First-principles data

With DD-RSH-CAM, we obtain for As_S in wurtzite cadmium sulfide in P63mc a distance from the As atom to its nearest neighbour, S (charge +5) of 2.28 Å, a displacement of the As atom from the lattice site (charge +5) of 2.11 Å, a distance from the As atom to its nearest neighbour, S (charge +3) of 2.29 Å, a displacement of the As atom from the lattice site (charge +3) of 2.20 Å, a distance from the As atom to its nearest neighbour, S (charge +1) of 2.35 Å and a displacement of the As atom from the lattice site (charge +1) of 0.72 Å.

With r²SCAN+rVV10, we obtain for As_i in 1T-hafnium disulfide (remark: the guest may have taken a host atom's site) a distance from the As atom to its nearest neighbour, S (charge +3) of 2.32 Å.